First-principles data

Q: What does r2SCAN+U give for CaV2O4 (I41/a, tetragonal) (remark: the magnetic order is undecided)?
A: The total magnetic moment per atom is 0.57 Bohr magnetons per atom.